crystal & space group & system & method & remark & result \\
\hline
CoZn3 & P63/mmc & - & r2SCAN & - & interband ε2 (3 eV) 18; interband ε2 (5 eV) 9.0 \\
barium iridate & P6₃/mmc, #194 & - & r2SCAN & - & unscreened plasma energy of free electrons 2.79 eV; least unscreened plasma energy over polarisations 0.85 eV; lowest plasmon 1.92 eV; interband onset 3.55 eV; width of clear window above plasmon 1.63 eV; sunlight absorbed by an opaque piece 72 % \\
C₉H₁₀Br₂O & P1̄, #2 & - & r²SCAN+rVV10 & - & calculated least direct gap 3.28 eV \\
Ba₃Rh₄Zn₂ & C2/m, #12 & - & r2SCAN & - & resistivity times mean free path along worst axis 77.0 ×10⁻¹⁶ Ω m² \\
NiZn15 & P-6m2 & - & r2SCAN & - & reflectance (450 nm) 70 %; reflectance (550 nm) 72 %; reflectance (633 nm) 71 %; reflectance (650 nm) 71 % \\
InPSeS₃ & P1, #1 & - & r²SCAN+rVV10 & - & elastic constant (C44) 22.2 GPa; elastic constant (C55) 23.3 GPa; elastic constant (C66) 14.2 GPa; elastic constant (C14) 0.6 GPa; elastic constant (C15) -0.9 GPa; elastic constant (C16) -0.3 GPa \\
HfFeGe & P6̄2m, #189 & - & r2SCAN & - & calculated band gap 0.00 eV \\
ZrPd₅Sn & P4/mmm, #123 & - & r2SCAN & - & states at the Fermi level 0.26 per eV per atom \\
Ti₂MoSn & Cmcm, #63 & - & r2SCAN & - & quadrupole coupling size (Mo) 2.47 MHz; highest NQR line (Mo) 0.726 MHz; field gradient Vzz (Sn) -1.78 ×10²¹ V/m²; field gradient's asymmetry (Sn) 0.64 \\
Tl₂HgNpCl₈ & P2/m, #10 & - & r²SCAN+U & - & nearest neighbours (Hg–Cl) 2.31 Å; nearest neighbours (Np–Cl) 2.62 Å; nearest neighbours (Tl–Cl) 3.09 Å \\
CsLiZn₂H₆ & C2/c, #15 & - & r²SCAN shifted to the HSE06 gap & - & refractive index at long wavelengths 1.70; electronic permittivity 2.89; refractive index at 589 nm 1.74; birefringence at long wavelengths 0.055; birefringence at 589 nm 0.066; Abbe number 25 \\
Pt₂Ga & Pmma, #51 & - & r2SCAN & - & mean Bader basin volume (Pt) 17.3 Å³; mean Bader basin volume (Ga) 10.3 Å³ \\
Cu(H3PO4)2(H2PO4)2 & P-1 & - & r²SCAN+rVV10 & - & electron mass (at 18° from [1−1−1]) 30 m_e \\
LiPbPO₄ & Pna2₁, #33 & - & r²SCAN shifted to the HSE06 gap + spin-orbit coupling & - & refractive index at 589 nm (along a) 1.89; refractive index at 589 nm (along b) 1.90; refractive index at 589 nm (along c) 1.89 \\
BaPdCu₂Ga₄ & R3̄m, #166 & - & r2SCAN & - & mean Bader charge (Ba) 1.20 e; mean Bader charge (Pd) -0.64 e; mean Bader charge (Cu) -0.26 e; mean Bader charge (Ga) -0.01 e \\
CsK₂CrF₆ & P2₁/c, #14 & - & r²SCAN+U & - & field gradient Vzz (Cs) -12.9 ×10²¹ V/m²; field gradient's asymmetry (Cs) 0.72; quadrupole coupling size (Cs) 1.07 MHz; highest NQR line (Cs) 0.216 MHz; field gradient Vzz (K) 1.89 ×10²¹ V/m²; field gradient's asymmetry (K) 0.86 \\
Zr₂AgIn & I4/mmm, #139 & - & r2SCAN & - & unscreened plasma energy of free electrons 4.56 eV; least unscreened plasma energy over polarisations 3.15 eV; lowest plasmon 12.99 eV; sunlight absorbed by an opaque piece 45 %; daylight through a 10 nm film 31 %; width of hyperbolic range 0.00 eV \\
Gd₃Mg₃AuTl₂ & P6̄2m, #189 & 155Gd Mössbauer spectrum & r2SCAN & - & isomer shift against a source in SmPd3 (Gd) 0.42 mm/s; quadrupole coupling (Gd) -3.20 mm/s; field gradient Vzz (Gd) -7.27 ×10²¹ V/m² \\
K₄PbPu₃O₁₂ & Im3̄m, #229 & - & r2SCAN & - & bulk over shear modulus 2.18; longitudinal sound speed 4.90 km/s; transverse sound speed 2.61 km/s; mean sound speed 2.92 km/s; Debye temperature 345 K; minimum lattice thermal conductivity 0.89 W/(m K) \\
Y3ReB7 & Cmcm & - & r2SCAN & - & unscreened plasma energy of free electrons 1.82 eV; least unscreened plasma energy over polarisations 1.51 eV; lowest plasmon 18.87 eV; sunlight absorbed by an opaque piece 57 %; daylight through a 10 nm film 33 %; width of hyperbolic range 0.00 eV \\
calcium magnesium silicide & Pnma, #62 & - & r2SCAN & - & electron density of states mass 1.3 m_e; effective density of conduction states at 300 K 3.8e+19 per cm³; distance to the next conduction band 0.00 eV; hole mass 0.34 m_e; hole density of states mass 0.44 m_e; effective density of valence states at 300 K 7.2e+18 per cm³ \\
K₄BiNp₃S₈ & R3̄m, #166 & - & r²SCAN+rVV10 & - & calculated band gap with spin-orbit coupling 0.30 eV \\
Zr₂CuAg & P4mm, #99 & - & r2SCAN & - & mean Bader charge (Cu) -0.69 e; mean Bader charge (Ag) -0.84 e \\
BaNiAs & P213 & - & r2SCAN & - & states at the Fermi level 0.45 per eV per atom \\
Y2NiPt & Amm2 & - & r2SCAN & - & resistivity times mean free path along worst axis 21.0 ×10⁻¹⁶ Ω m² \\
Pd₄Au₃Ga & I4/mmm, #139 & - & r2SCAN & - & nearest neighbours (Pd–Au) 2.70 Å; nearest neighbours (Pd–Ga) 2.70 Å \\
MoPd₃Pt₁₂ & P4/mmm, #123 & - & r2SCAN & - & calculated band gap 0.00 eV \\
YSc₂Ni₃ & P4/mmm, #123 & - & r2SCAN & - & bulk modulus 106 GPa \\
Y₂RuIrAl & Imm2, #44 & - & r2SCAN & - & electrons per atom (filled shells, Al 3p) 2.1; band centre from the Fermi level (filled shells, Al 3p) -3.08 eV \\
Co3RhAl4 & P4/mmm & - & r2SCAN & metallic, and in good metals electrons carry most of the heat & bulk over shear modulus 1.51; longitudinal sound speed 7.29 km/s; transverse sound speed 4.32 km/s; mean sound speed 4.78 km/s; Debye temperature 625 K; minimum lattice thermal conductivity 1.7 W/(m K) \\
W₃PdB₃ & Cmcm, #63 & - & r2SCAN & - & interband ε2 (3 eV) 18; interband ε2 (5 eV) 11 \\
Cu(NH₃)₂Br & C2/c, #15 & - & r²SCAN+rVV10 & - & calculated band gap 2.32 eV \\